First-principles data

## ErNiSi$_2$Zn(110) slab [No. 129], no spin
DFT-r2SCAN results
E$_{vac}$ − E$_F$: 4.17 eV

## HfTaWGe [Cmcm], (010) surface
DFT-r2SCAN results
E$_{vac}$ − E$_F$: 3.44 eV

## Co$_{24}$Fe$_5$(110) slab [No. 217]
DFT-r2SCAN results
E$_{vac}$ − E$_F$: 4.60 eV

## B$_6$CaCoFe(110) slab [No. 44]
DFT-r2SCAN results
E$_{vac}$ − E$_F$: 3.62 eV

## GaMg$_2$Zn$_3$(10-12) slab [No. 194]
DFT-r2SCAN results
E$_{vac}$ − E$_F$: 3.90 eV

## Ta3Os [Pm-3n], (221) surface
DFT-r2SCAN results
E$_{vac}$ − E$_F$: 3.94 eV

## TaZn$_2$(210) slab [No. 227]
r2SCAN+rVV10 results
E$_{vac}$ − E$_F$: 4.37 eV

## Ag$_2$Zr(21-30) slab [No. 191]
DFT-r2SCAN results
E$_{vac}$ − E$_F$: 4.27 eV

## SrOs2RhIrB4 [P2], (30-1) surface
DFT-r2SCAN results
E$_{vac}$ − E$_F$: 4.42 eV

## Fe$_3$Rh(100) slab [No. 139]
DFT-r2SCAN results
E$_{vac}$ − E$_F$: 4.51 eV

## CuSiTa(114) slab [No. 139]
DFT-r2SCAN results
E$_{vac}$ − E$_F$: 4.78 eV

## IrSb$_3$Th(110) slab [No. 57]
DFT-r2SCAN results
E$_{vac}$ − E$_F$: 4.16 eV

## AlCaCu$_2$(01-12) slab [No. 166]
DFT-r2SCAN results
E$_{vac}$ − E$_F$: 3.33 eV

## Ag$_5$Mg$_5$Sb(11-20) slab [No. 156]
r2SCAN+rVV10 results
E$_{vac}$ − E$_F$: 4.10 eV

## B$_2$Ta$_5$W$_4$(010) slab [No. 65]
DFT-r2SCAN results
E$_{vac}$ − E$_F$: 5.05 eV

## NaCd4O4 [I4/m], (112) surface
DFT-PBEsol results
E$_{vac}$ − E$_F$: 3.34 eV

## IrNb$_6$Si(131) slab [No. 53]
DFT-r2SCAN results
E$_{vac}$ − E$_F$: 3.93 eV

## CRu$_3$V(210) slab [No. 221]
DFT-r2SCAN results
E$_{vac}$ − E$_F$: 4.26 eV

## Rh2Ge [Fm-3m], (331) surface
DFT-r2SCAN results
E$_{vac}$ − E$_F$: 4.84 eV

## Au$_3$Hg(013) slab [No. 51]
DFT-r2SCAN results
E$_{vac}$ − E$_F$: 4.90 eV

## InSn$_4$Sr(131) slab [No. 65]
DFT-PBEsol results
E$_{vac}$ − E$_F$: 3.74 eV

## B$_4$MgTi(0001) slab [No. 191]
DFT-r2SCAN results
E$_{vac}$ − E$_F$: 3.55 eV

## Cu$_3$Fe$_3$Ni$_2$(103) slab [No. 123]
DFT-r2SCAN results
E$_{vac}$ − E$_F$: 4.62 eV

## Bi$_2$CaF$_{10}$Sr$_6$(105) slab [No. 139]
DFT-r2SCAN results
E$_{vac}$ − E$_F$: 2.54 eV

## La$_3$N$_3$Ni$_2$(110) slab [No. 139], no spin
DFT-r2SCAN results
E$_{vac}$ − E$_F$: 2.45 eV

## AlAuMg(111) slab [No. 129]
DFT-r2SCAN results
E$_{vac}$ − E$_F$: 4.20 eV

## MoN$_2$Y(112) slab [No. 62]
DFT-r2SCAN results
E$_{vac}$ − E$_F$: 3.84 eV

## AuCu3-type In$_3$Y(111) slab [No. 221]
DFT-r2SCAN results
E$_{vac}$ − E$_F$: 4.00 eV

## Be$_3$MnNi$_4$(110) slab [No. 123]
DFT-r2SCAN results
E$_{vac}$ − E$_F$: 4.81 eV

## Ca$_2$Pd$_2$Zn(011) slab [No. 71]
DFT-r2SCAN results
E$_{vac}$ − E$_F$: 3.04 eV

## Mo$_3$Nb$_2$Ta(10-10) slab [No. 164]
DFT-r2SCAN results
E$_{vac}$ − E$_F$: 3.86 eV

## V3ON [R-3], (10-11) surface
DFT-r2SCAN results
E$_{vac}$ − E$_F$: 3.29 eV